## TcKBrCl₆ [C2]
r2SCAN+rVV10 results
Bader partial charge averaged over K sites: 0.89 e
Bader partial charge averaged over Tc sites: 1.70 e
Bader partial charge averaged over Br sites: 0.20 e
Bader partial charge averaged over Cl sites: -0.46 e

## Fe₄LaSi₄ [I4/m]
DFT (r2SCAN) results
Bader partial charge averaged over La sites: 1.50 e
Bader partial charge averaged over Fe sites: -0.13 e
Bader partial charge averaged over Si sites: -0.25 e

## Bi₂Te [I4₁/amd]
r2SCAN+rVV10 results
Bader partial charge averaged over Bi sites: 0.28 e
Bader partial charge averaged over Te sites: -0.56 e

## RhCoSc₂ [P4/mmm]
DFT (r2SCAN) results
Bader partial charge averaged over Sc sites: 1.50 e
Bader partial charge averaged over Co sites: -1.21 e
Bader partial charge averaged over Rh sites: -1.79 e

## VCrSe₄ [P2/m]
r2SCAN+rVV10 results
Bader partial charge averaged over Cr sites: 1.19 e
Bader partial charge averaged over V sites: 1.42 e
Bader partial charge averaged over Se sites: -0.65 e

## BeRh₃Ce₂ [R3̄m]
DFT (r2SCAN) results
Bader partial charge averaged over Ce sites: 1.22 e
Bader partial charge averaged over Rh sites: -1.25 e
Bader partial charge averaged over Be sites: 1.30 e

## HgRb₂CsF₅ [I4/mcm]
DFT (r2SCAN) results
Bader partial charge averaged over Cs sites: 0.92 e
Bader partial charge averaged over Rb sites: 0.90 e
Bader partial charge averaged over Hg sites: 1.18 e
Bader partial charge averaged over F sites: -0.78 e

## TaAl4 [I4/m]
DFT (r2SCAN) results
Bader partial charge averaged over Ta sites: -1.09 e
Bader partial charge averaged over Al sites: 0.27 e

## ordered Ba₀.₅Ca₀.₅Mg₅ [Pmmm]
DFT (r2SCAN) results
Bader partial charge averaged over Ba sites: 1.05 e
Bader partial charge averaged over Ca sites: 1.32 e
Bader partial charge averaged over Mg sites: -0.24 e

## Bi₃YO₆ [R3̄]
DFT (r2SCAN) results
Bader partial charge averaged over Y sites: 2.23 e
Bader partial charge averaged over Bi sites: 1.88 e
Bader partial charge averaged over O sites: -1.31 e

## Am8Sb3O8 [C2/m]
DFT (r2SCAN) results
Bader partial charge averaged over Am sites: 1.76 e
Bader partial charge averaged over Sb sites: -1.17 e
Bader partial charge averaged over O sites: -1.32 e

## Cu₂AgSbSe₄ [I4̄2m]
DFT (r2SCAN) results
Bader partial charge averaged over Ag sites: 0.32 e
Bader partial charge averaged over Cu sites: 0.44 e
Bader partial charge averaged over Sb sites: 1.07 e
Bader partial charge averaged over Se sites: -0.57 e